First-principles data

Q: What does DFT-r2SCAN give for Sr₂PtZn₃Ge₄ (P4̄m2, #115)?
A: The real dielectric function ε_1(633 nm) is -1.2 and the imaginary part of the dielectric function at 633 nm is 8.7.

Q: What does DFT-r2SCAN give for Ba₂SrLaO₄ (P2/m, #10)?
A: The real dielectric function ε_1(633 nm) is 0.48 and the imaginary part of the dielectric function at 633 nm is 0.85.

Task: estimate the r²SCAN+U result for Cu₃Ni₄ZrO₁₂ (Im3̄, #204).
Answer: real dielectric function ε_1(633 nm) 1.5 and imaginary part of the dielectric function at 633 nm 4.2

Task: estimate the DFT-r2SCAN result for Ba3Pd2Pt7 (R-3m).
Answer: real dielectric function ε_1(633 nm) -0.60 and imaginary part of the dielectric function at 633 nm 27

Task: estimate the DFT-r2SCAN result for Ba₃Pd₇Al₂ (R3̄m, #166).
Answer: real dielectric function ε_1(633 nm) -0.34 and imaginary part of the dielectric function at 633 nm 16

Task: estimate the DFT-r2SCAN result for Nb4BC2 (Cmcm).
Answer: real dielectric function ε_1(633 nm) -1.2 and imaginary part of the dielectric function at 633 nm 24

Q: What does DFT-r2SCAN give for Mg₈Rh₂Pt (C2/m, #12)?
A: The real dielectric function ε_1(633 nm) is -6.8 and the imaginary part of the dielectric function at 633 nm is 14.

Task: estimate the DFT-r2SCAN result for YHfAl₄ (F4̄3m, #216).
Answer: real dielectric function ε_1(633 nm) 9.0 and imaginary part of the dielectric function at 633 nm 37